- amorphous 61.3Al₂O₃-19.4SiO₂-19.4ZrO₂ (mol%): r2SCAN with HSE06's shift (remark: a learned potential made the glass) theoretical optical band gap (Tauc) 5.634 eV, refractive index at 633 nm 1.730
- a-Hf₀.₆₉Sr₀.₂₃Zr₀.₀₈O₁.₂₂₂N₀.₃₆₅: r2SCAN with HSE06's shift (remark: a learned potential made the glass) theoretical optical band gap (Tauc) 3.933 eV, refractive index at 633 nm 2.164
- amorphous 87SiO₂-6.8Al₂O₃-6.2P₂O₅ (mol%): r2SCAN with HSE06's shift (remark: a learned potential made the glass) theoretical optical band gap (Tauc) 7.446 eV, refractive index at 633 nm 1.464
- amorphous Si54Ge22Ti16B8 oxide: r2SCAN with HSE06's shift (remark: a learned potential made the glass) theoretical optical band gap (Tauc) 4.807 eV, refractive index at 633 nm 1.598
- amorphous 60.6Al₂O₃-22.9Ta₂O₅-16.5TiO₂ (mol%): r2SCAN with HSE06's shift (remark: a learned potential made the glass) theoretical optical band gap (Tauc) 4.391 eV, refractive index at 633 nm 1.883
- amorphous Nb34Te66 oxide: r2SCAN with HSE06's shift (remark: a learned potential made the glass) theoretical optical band gap (Tauc) 3.561 eV, refractive index at 633 nm 2.188
- amorphous Sb51Ge12Se37: r2SCAN with HSE06's shift (remark: a learned potential made the glass; this method failed a lab check: Tauc gap, between like materials) theoretical optical band gap (Tauc) 0.520 eV
- a-Si₀.₅₃Ca₀.₄₇O₀.₈₁₃N₀.₄₇₈: r2SCAN with HSE06's shift (remark: a learned potential made the glass) theoretical optical band gap (Tauc) 4.919 eV, refractive index at 633 nm 1.813
- amorphous Ge26Se69Te5: r2SCAN with HSE06's shift (remark: a learned potential made the glass; this method failed a lab check: Tauc gap, between like materials) theoretical optical band gap (Tauc) 1.774 eV
- amorphous Ge37As24Sb8Te31: r2SCAN with HSE06's shift (remark: a learned potential made the glass; this method failed a lab check: Tauc gap, between like materials) theoretical optical band gap (Tauc) 0.450 eV
- amorphous 51.5Al₂O₃-48.5MgO (mol%): r2SCAN with HSE06's shift (remark: a learned potential made the glass) theoretical optical band gap (Tauc) 5.049 eV, refractive index at 633 nm 1.670
- amorphous As28Ge18Se54: r2SCAN with HSE06's shift (remark: a learned potential made the glass; this method failed a lab check: Tauc gap, between like materials) theoretical optical band gap (Tauc) 1.498 eV
- a-Ga₂₇Te₅₉Se₁₄: r2SCAN with HSE06's shift (remark: a learned potential made the glass; this method failed a lab check: Tauc gap, between like materials) theoretical optical band gap (Tauc) 0.955 eV
- a-B₀.₃₈Y₀.₃₄Si₀.₂₈O₀.₇₈₆N₀.₅₆₉: r2SCAN with HSE06's shift (remark: a learned potential made the glass) theoretical optical band gap (Tauc) 4.520 eV, refractive index at 633 nm 1.925
- amorphous Ti85Ge10Si5 oxide: r2SCAN with HSE06's shift (remark: a learned potential made the glass) theoretical optical band gap (Tauc) 4.161 eV, refractive index at 633 nm 2.271
- amorphous 58.2HfO₂-20.9TiO₂-9.9Ta₂O₅-11ZrO₂ (mol%): r2SCAN with HSE06's shift (remark: a learned potential made the glass) theoretical optical band gap (Tauc) 4.545 eV, refractive index at 633 nm 2.136
- a-Ge₁₀Se₅₇S₃₃: r2SCAN with HSE06's shift (remark: a learned potential made the glass; this method failed a lab check: Tauc gap, between like materials) theoretical optical band gap (Tauc) 1.837 eV
- amorphous 74.9HfO₂-22.6ZrO₂-2.6Ta₂O₅ (mol%): r2SCAN with HSE06's shift (remark: a learned potential made the glass) theoretical optical band gap (Tauc) 5.220 eV, refractive index at 633 nm 2.119
- amorphous 42.4Ta₂O₅-27.1Nb₂O₅-30.5WO₃ (mol%): r2SCAN with HSE06's shift (remark: a learned potential made the glass) theoretical optical band gap (Tauc) 4.142 eV, refractive index at 633 nm 2.062
- amorphous 85SiO₂-15TiO₂ (mol%): r2SCAN with HSE06's shift (remark: a learned potential made the glass) theoretical optical band gap (Tauc) 5.375 eV, refractive index at 633 nm 1.552
- amorphous Ge17Sn14Se69: r2SCAN with HSE06's shift (remark: a learned potential made the glass; this method failed a lab check: Tauc gap, between like materials) theoretical optical band gap (Tauc) 1.346 eV
- amorphous 61ZrO₂-39HfO₂ (mol%): r2SCAN with HSE06's shift (remark: a learned potential made the glass) theoretical optical band gap (Tauc) 5.180 eV, refractive index at 633 nm 2.150
- amorphous 57.6HfO₂-29.4MgO-13Lu₂O₃ (mol%): r2SCAN with HSE06's shift (remark: a learned potential made the glass) theoretical optical band gap (Tauc) 5.558 eV, refractive index at 633 nm 1.981
- amorphous Al35Si28B19Zr18 oxynitride with 45% N: r2SCAN with HSE06's shift (remark: a learned potential made the glass) theoretical optical band gap (Tauc) 3.723 eV, refractive index at 633 nm 1.963